With HSE06, we obtain for a nitrogen–nitrogen defect pair (N_As–N_As) in zinc-blende gallium(III) arsenide (#216) (remark: at or just beyond a band edge in HSE06) a transition level above valence band (0/-2) of 1.44 eV and a transition level below conduction band (0/-2) of -0.09 eV.

Calculations on samarium substituting for strontium (Sm_Sr) in SrWO4 (strontium tungstate) (#125) (in the growth regime where the defect forms most readily) with r²SCAN with HSE06 band edges (remark: further charges may be stable) yield a formation energy with Fermi level in mid gap of -0.91 eV.